ordered Mg3P0.5As1.5 (space group R-3m, No. 166) by DFT (PBEsol) → CBM effective mass 0.10 m_e
PbSe, sheet, -0.5% uniaxial strain in its plane, at right angles to a shortest lattice vector by DFT-LDA → CBM effective mass 0.11 m_e
zirconium molybdenum oxide ZrMoO5 (space group Pm, No. 6), -1% (010) biaxial strain by revPBE (remark: doubtful: the k-points may have missed a band edge, or a crossing of bands) → CBM effective mass 0.88 m_e
ordered Hf0.6Zr0.4S2 (space group C2/m, No. 12), ε_[010] = -1%, uniaxial by PBE+D3(BJ) → CBM effective mass 0.53 m_e
PbF2 (space group P41212) by DFT (PBE) → CBM effective mass 0.73 m_e
Si6GeC5 (space group P31m, No. 157), ε_[11-20] = -1.5%, uniaxial by DFT (PBE) → CBM effective mass 0.32 m_e
TeSe2 (space group P4_32_12, No. 96), +1% (110) biaxial strain by DFT (PBEsol) (remark: doubtful) → CBM effective mass 0.24 m_e
La2YScO6 (space group Pm) by DFT (PBE) → CBM effective mass 0.66 m_e
scandium tantalum niobium oxide Sc2TaNbO8 (space group I-4, No. 82) by DFT (PBEsol) → CBM effective mass 2.43 m_e
Cs2Tl2BrCl5 (space group I4mm) by DFT (PBEsol) → CBM effective mass 0.26 m_e
c-boron nitride by DFT (r2SCAN) → CBM effective mass 0.38 m_e
sulfur (space group P3_121, No. 152) by DFT (PBEsol) → CBM effective mass 1.39 m_e
ZnCdSi2O6 (space group Cm), -1.5% biaxial strain in the (010) plane by DFT (PBEsol) → CBM effective mass 0.32 m_e
InB2N3 (space group C2/m, No. 12) by DFT-LDA (remark: doubtful: the gap is so narrow that the bands may be inverted) → CBM effective mass 0.28 m_e
potassium scandium hafnium oxide KScHf2O6 (space group Amm2, No. 38), 10 GPa by DFT (r2SCAN) (remark: doubtful) → CBM effective mass 2.70 m_e
ScGaGeSiO7 (space group P1, No. 1) by DFT-LDA → CBM effective mass 0.46 m_e
scandium indium aluminum nitride ScInAlN3 (space group Imm2, No. 44), ε_[001] = +1.6%, uniaxial by DFT (PBEsol) → CBM effective mass 0.52 m_e
Mg3Cd3S4Se2 (space group Cm, No. 8) by DFT (PBEsol) → CBM effective mass 0.26 m_e
CsHgAs3O6 (space group R3, No. 146), +2% equibiaxial strain in (0001), other strain components zero by TPSS (remark: doubtful) → CBM effective mass 1.13 m_e
LiScO2 (space group I41/amd) by DFT-LDA → CBM effective mass 0.68 m_e
lanthanum yttrium gallium oxide LaYGa2O6 (space group P4/mmm, No. 123) by DFT (r2SCAN) → CBM effective mass 0.55 m_e
CdZn3O4 (space group Cm) by PW91 → CBM effective mass 0.10 m_e
ZrSnSi2O8 (space group Immm) by DFT (PBEsol) → CBM effective mass 0.36 m_e
hafnium zirconium titanium oxide HfZrTi2O8 (space group Cmm2, No. 35), ε_[100] = +0.5%, uniaxial by DFT (r2SCAN) (remark: doubtful) → CBM effective mass 3.42 m_e
KLaSn2O6 (space group I-42m), -2.25% biaxial strain in the (001) plane by DFT (PBEsol) → CBM effective mass 0.33 m_e
Mn2SiWO7 (space group Cm) by DFT (PBEsol) (remark: doubtful) → CBM effective mass 2.91 m_e
calcium bismuth tantalum oxide Ca2BiTaO6 (space group P2_1/c, No. 14) by DFT (PBE) → CBM effective mass 0.57 m_e
Ge2SbScTe5 (space group P3m1, No. 156) by GLLB-SC → CBM effective mass 0.58 m_e
Sn2PtS6 (space group P-3m1) by DFT (PBE) → CBM effective mass 0.41 m_e
ScZnInO4 (space group R3m) by DFT-LDA → CBM effective mass 0.26 m_e
GeTiO4 (space group P6_3, No. 173), at the lattice parameters of GeSiO4 by SCAN (remark: doubtful) → CBM effective mass 4.85 m_e
Lu2Si2O7 (space group Fd-3m), +1% uniaxial strain along [110], other dimensions held by DFT (PBEsol) (remark: doubtful) → CBM effective mass 1.16 m_e